Calculated properties

crystal & space group & system & method & remark & result \\
\hline
Nb3W2 & I4/mmm & - & r²SCAN & - & density of states within about 0.2 eV of the Fermi energy 0.815 states/eV per atom; G$_{VRH}$ 54.01 GPa; VRH-averaged elastic modulus E 150.0 GPa; elastic stiffness c11 352.1 GPa; elastic stiffness c12 160.2 GPa; elastic stiffness c13 162.6 GPa \\
U2Zr & P6/mmm & - & SCAN & - & density of states within about 0.2 eV of the Fermi energy 1.969 states/eV per atom; average electron speed at the Fermi level 2.021 10⁵ m/s \\
Ni7Au2 & P-62m & - & LDA & - & density of states within about 0.2 eV of the Fermi energy 1.927 states/eV per atom; spin polarization P close to the Fermi level -79.72 %; maximum atom-resolved spin moment 0.759 Bohr magnetons \\
HI & Fm$\bar{3}$m & at a pressure of 1.5 GPa & LDA & - & density of states within about 0.2 eV of the Fermi energy 0.503 states/eV per atom; average electron speed at the Fermi level 6.206 10⁵ m/s \\
Ba$_{2}$IrCuO$_{6}$ & Fm$\bar{3}$m & - & GGA-PBEsol & - & density of states within about 0.2 eV of the Fermi energy 1.213 states/eV per atom \\
YPdAl$_{5}$ & P4/mmm & - & GGA-PBEsol & - & density of states within about 0.2 eV of the Fermi energy 0.312 states/eV per atom; G$_{VRH}$ 63.90 GPa; VRH-averaged elastic modulus E 156.8 GPa; elastic stiffness c11 204.3 GPa; elastic stiffness c12 22.88 GPa; elastic stiffness c13 53.52 GPa \\
W$_{3}$CrB$_{4}$ & Imm2 & - & MS-B86bl & - & density of states within about 0.2 eV of the Fermi energy 0.396 states/eV per atom \\
D019 Ti3Sn & P63/mmc & +1.5% uniaxial strain along [0001] & r²SCAN & doubtful: the average over energy may be far from the value at the Fermi level itself, and can even change the other way & density of states within about 0.2 eV of the Fermi energy 1.053 states/eV per atom \\